According to r2SCAN+rVV10, a C atom (bonded to 3 H and Al; 0.2 Å below the adsorbate-free surface's top heavy atom) of intact adsorbed AlMe2(OiPr) on OH-terminated amorphous HfO2 (6.7 OH nm⁻²) (adsorbed at a surface density of 0.84 × 10¹⁴ per cm²) (remark: one small patch, and a learned potential made the glass) has a shortest bond length C-H of 1.09 Å, a longest bond length C-H of 1.10 Å and a bond length C-Al of 1.96 Å. At the r2SCAN+rVV10 level, a C atom (bonded to 3 H and N; C-N 1.47 Å; one of 5 alike) of intact adsorbed ZrCp(NMe2)3 on pristine (0001) facet of α-phase Al2O3 (adsorbed at a surface density of 0.73 × 10¹⁴ per cm²) (remark: partly dissociated, with a bond stretched by over 18%; at best metastable, as a reacted form is lower) shows a shortest bond length C-H of 1.09 Å, a longest bond length C-H of 1.10 Å and a height above the adsorbate-free surface's top heavy atom of 2.9 Å. At the r2SCAN+rVV10 level, a C atom (bonded to 3 H and N; one of 8 alike) of intact adsorbed Zr(NMe2)4 on clean Ir(111) surface (adsorbed at a surface density of 0.98 × 10¹⁴ per cm²) shows a shortest bond length C-H of 1.09 Å, a longest bond length C-H of 1.11 Å, a bond length C-N of 1.47 Å and a height above the adsorbate-free surface's top heavy atom of 2.9 Å. At the r2SCAN+rVV10 level, a C atom (in C3H9Al; bonded to 3 H and Al; C-Al 1.96 Å; one of 2 alike) of the adsorbed product of the step O-SiMe3* + Al2Me6 → O-Al2Me5* + SiMe4 (earlier: SiMe3(NMe2) binds at O-H and loses NMe2 as HNMe2) on SiO2(101) (α-cristobalite, single SiOH: 4.9 nm⁻²) (adsorbed at a surface density of 0.61 × 10¹⁴ per cm²) (remark: the product may have lower forms) shows a shortest bond length C-H of 1.09 Å, a longest bond length C-H of 1.10 Å and a height above the adsorbate-free surface's top heavy atom of 3.0 Å. At the r2SCAN+rVV10 level, a C atom (in C2H6Si; bonded to 3 H and Si, and to Mo of the surface) of the adsorbed product of the step SiMe3* → SiMe2* + Me* (earlier: SiMe3(NMe2) dissociates at its bond to NMe2) on clean Mo(110) surface (adsorbed at a surface density of 0.89 × 10¹⁴ per cm²) (remark: the product may have lower forms) shows a shortest bond length C-H of 1.09 Å, a longest bond length C-H of 1.11 Å, a bond length C-Si of 1.93 Å, a bond length C-Mo (to the surface) of 2.68 Å and a height above the adsorbate-free surface's top heavy atom of 2.7 Å. According to r2SCAN+rVV10, a C atom (in C2H5; bonded to 3 H and C) of reacted RuCpEt(CO)2 (split into C7H5O2Ru (on Ru) and C2H5 (on Ru)) on Ru(0001), with a quarter layer of O in hcp hollows (2×2) (coverage 0.99 per nm²) (remark: other products may be lower) has a shortest bond length C-H of 1.09 Å, a longest bond length C-H of 1.10 Å, a bond length C-C of 1.52 Å and a height above the adsorbate-free surface's top heavy atom of 1.9 Å. According to r2SCAN+rVV10, a C atom (in C3H9Si; bonded to 3 H and Si, and to Si of the surface) of the adsorbed product of the step SiMe3(NMe2) → SiMe3* + NMe2* on bare β-Si3N4 (0001) surface (adsorbed at a surface density of 0.67 × 10¹⁴ per cm²) (remark: the surface is metastable, as it has a lower form; the product may have lower forms) has a shortest bond length C-H of 1.09 Å, a longest bond length C-H of 1.13 Å, a bond length C-Si of 1.92 Å, a bond length C-Si (to the surface) of 2.18 Å and a height above the adsorbate-free surface's top heavy atom of 1.4 Å. According to r2SCAN+rVV10, a C atom (in C4H12N2Sn; bonded to 3 H and N; one of 4 alike) of reacted Sn(NMe2)4 (split into C4H12Cl2N2Sn (with Cl2 from the slab, with no bond to the surface) and 2 × C2H6N (on Si)) on Si(100)-(2×1), with one Cl on each dimer atom (coverage 0.85 per nm²) (remark: other products may be lower) has a shortest bond length C-H of 1.09 Å, a longest bond length C-H of 1.10 Å, a bond length C-N of 1.45 Å and a height above the adsorbate-free surface's top heavy atom of 3.6 Å. At the r2SCAN+rVV10 level, a C atom (bonded to 3 H and N; one of 8 alike) of intact adsorbed Hf(NMe2)4 on clean amorphous InGaZnO4 (adsorbed at a surface density of 0.86 × 10¹⁴ per cm²) (remark: one small patch, and a learned potential made the glass; partly dissociated, with a bond stretched by over 18%) shows a shortest bond length C-H of 1.09 Å, a longest bond length C-H of 1.10 Å, a bond length C-N of 1.45 Å and a height above the adsorbate-free surface's top heavy atom of 3.1 Å. At the r2SCAN+rVV10 level, a C atom (in C2H5O; bonded to 2 H, O and C) of reacted Si(OEt)4 (split into C6H15O3Si (on Al and Ru) and C2H5O (on Al and Ru)) on clean RuAl(110) surface (adsorbed at a surface density of 1.00 × 10¹⁴ per cm²) (remark: other products may be lower) shows a shortest bond length C-H of 1.09 Å, a longest bond length C-H of 1.13 Å, a bond length C-O of 1.43 Å, a bond length C-C of 1.51 Å and a height above the adsorbate-free surface's top heavy atom of 2.5 Å. According to r2SCAN+rVV10, a C atom (in C3H9Si; bonded to 3 H and Si; one of 3 alike) of the adsorbed product of the step SiMe3Cl → SiMe3* + Cl* on clean TiN(100) surface (adsorbed at a surface density of 0.86 × 10¹⁴ per cm²) (remark: the product may have lower forms) has a shortest bond length C-H of 1.09 Å, a longest bond length C-H of 1.10 Å, a bond length C-Si of 1.87 Å and a height above the adsorbate-free surface's top heavy atom of 2.9 Å.